Calculated properties

Compound  Symmetry  Case  Method  Remark  Result
bare W(110)  -  dimethylbis(methylcyclopentadienyl)hafnium adsorbed on a full inhibitor layer of aniline (bound by aniline → C6H6N* + ½ H2; 2.0 per nm²), less one molecule per cell,, 1.48 nm² cell, gas at 10 Pa  transition-state theory on rev-vdW-DF2//r²SCAN+rVV10  not checked against measurements; with estimated vibrations  log10 of the equilibrium fractional coverage by the intact molecule at 250 °C, ignoring reactions -3.8
wurtzite gallium nitride  -  nitrogen vacancy adjacent to indium on the gallium site, q = +1  r2SCAN  such values missed their lab check  N 1s core-electron binding energy shift ΔCEBE referenced to defect-free bulk (initial-state model, mean of 3 atoms at a distance of 2.6 Å from the defect centre) 0.20 eV; initial-state N 1s core-level binding energy shift relative to the pristine crystal for an atom 3.1 Å from the defect center 0.62 eV; N 1s core-electron binding energy shift ΔCEBE referenced to defect-free bulk (initial-state model, mean of 3 atoms at a distance of 3.3 Å from the defect centre) 0.57 eV; N 1s core-electron binding energy shift ΔCEBE referenced to defect-free bulk (initial-state model, mean of 2 atoms at a distance of 3.7 Å from the defect centre) 0.63 eV; N 1s core-electron binding energy shift ΔCEBE referenced to defect-free bulk (initial-state model, mean of 2 atoms at a distance of 3.9 Å from the defect centre) 0.60 eV
TiN(100) (clean surface)  -  C atom (bonded to 2 H and 2 C) of intact adsorbed Si(nPr)Cl3, coverage 0.86 × 10¹⁴ cm⁻²  PBEsol ΔSCF on r²SCAN+rVV10 geometries  not checked against measurements; at best metastable, as a reacted form is lower; a bond of the surface opens; the hole is probably overscreened in this small cell  core-level C 1s binding-energy shift (relative to C bonded to 2 H and 2 C in gaseous Si(nPr)Cl3, after adding the adsorbate-free surface's work function) -2.40 eV
amorphous multicomponent oxide with In, Ga and Zn cations in a mole ratio of 1:1:4  -  O atom (bonded to 1 Ga and 3 Zn; 3.28 Å from the defect) at an O vacancy (charge 0; the missing O was bonded to 1 In and 3 Zn; nearest metals Zn at 1.5 Å, Zn at 1.7 Å, Zn at 1.8 Å, In at 2.3 Å and Zn at 3.3 Å)  r2SCAN  such values missed their lab check; a learned potential made the glass  C_Q (e²qQ/h) of ¹⁷O -2.92 MHz; asymmetry parameter η of the electric field gradient tensor 0.84
atomic carbon on the Ru/Si-terminated (110) face of CsCl-structured RuSi  -  surface cell area 0.97 nm²  optB88-vdW//rev-vdW-DF2  not checked against measurements  average formation energy per adsorbate at a coverage of 1.0 nm⁻², relative to gas-phase CH$_{4}$ and H$_{2}$ 2.19 eV; average formation energy per adsorbate at a coverage of 4.1 nm⁻², relative to gas-phase CH$_{4}$ and H$_{2}$ 2.47 eV
gas-phase ion-pair formation e⁻ + CH2FCN → CH2FC⁻ (as loosely held pieces) + N⁺ + e⁻  -  parent molecule: fluoroacetonitrile  PBE0-D3(BJ)//ωB97X-D3(BJ)  not checked against measurements  E$_{th}$ (thermochemical, 0 K) 19.19 eV
beta-Si3N4  P63/m  P on N's site, 6h N site, neutral, P relaxed off the site, averaged over directions  r²SCAN + T-matrix and Boltzmann transport  this method missed its lab check; may not be converged in the phonon mesh; this method makes the pure crystal's conductivity far too high; a defect's relative effect may be much too large  defect concentration n$_{d}$ that lowers κ$_{L}$ by 10% at 300 K 6.9e+18 cm⁻³; defect concentration n$_{d}$ that lowers κ$_{L}$ by 50% at 300 K 1.1e+20 cm⁻³
Co(acac)2 adsorbed on Si-terminated CoSi2(111)  -  acac: acetylacetonate  rev-vdW-DF2  -  ΔE$_{ZPE}$,ads -0.03 eV; total net Bader charge summed over the adsorbate atoms -1.51 e; work function shift on adsorption at 1 adsorbate per 1.49 nm² -1.28 eV; top harmonic vibrational frequency of the adsorbed species 3049 cm-1
titanium adatom on a free-standing trigonal-prismatic (2H) WS$_{2}$ monolayer  -  -  HSE06  -  charge state with the lowest formation energy at midgap E$_{F}$ 1 e; upper end of the range of stable charges 2 e; most negative thermodynamically stable charge 0.00 e
dissociation of adsorbed BHCl$_{2}$ into adsorbed BHCl and Cl on Ni(111)  -  -  r²SCAN+rVV10//rev-vdW-DF2  not checked against measurements  surface reaction energy ΔE, each adsorbate in its own cell -0.62 eV
ordered Ga$_{0.125}$Al$_{0.875}$N  No. 8  oxygen on the nitrogen site, ordered alloy, site 4b, coordination 3 Al + 1 Ga, mean host bond length 1.90 Å  HSE06  a lower state may be missing; this method missed its lab check  q$_{max}$ (stable charge states) 1 e; minimum stable charge q$_{min}$ -1 e
clean Ru(0001)  -  H2O adsorbed on a full inhibitor layer of methoxytrimethylsilane (bound by SiMe3(OMe) → SiC4H11O* + ½ H2; 2.5 per nm²), 1.57 nm² supercell  rev-vdW-DF2//r²SCAN+rVV10  r2SCAN+rVV10 missed its lab check on layers' densities and losses; includes a rearrangement of the surface; some of the layer's molecules broke further as it was packed  molecular E$_{ads}$, negative for exothermic adsorption -0.38 eV
a-Al$_{2}$O$_{3}$ slab with 7.2 surface OH per nm²  -  isopropoxodimethylaluminium adsorbed on a full inhibitor layer of acetylacetone (enol) (bound by Hacac + OH* → C5H7O2* + H2O; 3.6 per nm²), less one molecule per cell,, 1.11 nm² supercell  transition-state theory on HSE06-D3(BJ)//r²SCAN+rVV10  not checked against measurements; a better pose may have been missed; one patch of a glass that a learned potential made; the slab has a lower form; with estimated vibrations  molecular desorption activation energy from the local Arrhenius slope at 250 °C 1.18 eV; log10 of the first-order rate constant for molecular desorption in s⁻¹ at 150 °C 6.5; log10 of the first-order rate constant for molecular desorption in s⁻¹ at 250 °C 9.2; log10 of the first-order rate constant for molecular desorption in s⁻¹ at 350 °C 11.0
amorphous Si$_{40}$C$_{44}$H$_{60}$ (SiC:H, [H] = 42 at.%)  -  reaction Si-Si + NH3 → Si-NH2 + H-Si of one molecule with one Si-Si bond, bond with the minimum transition-state energy among those sampled  r²SCAN+rVV10  barely checked against measurements; the glass is a bond-switching model; probably about 0.2 eV too low, to judge by coupled cluster on molecules  E$_{TS}$ − E(lowest state of the molecule beside the bond) 1.45 eV
the gas-phase dissociative ionization e⁻ + RuMeCl3 → RuCl3 + CH3⁺ + 2 e⁻  -  -  CCSD(T)//ωB97X-D3(BJ)  not checked against measurements; some of this molecule's thresholds have a large triples correction; a ground state's spin is unsure  E$_{th}$ (thermochemical, 0 K) 11.87 eV
post-reactive complex for Ir(CH$_{2}$CHCH$_{2}$)(CO)$_{3}$ + Si$_{2}$H$_{6}$ → Ir(SiH$_{3}$)(CO)$_{3}$ + SiH$_{3}$CH$_{2}$CHCH$_{2}$ (silylation, gas phase)  -  spin singlet  PW6B95-D3(BJ)//ωB97X-D3(BJ)  not checked against measurements  enthalpy relative to the separated reactants at 298 K -95.9 kJ/mol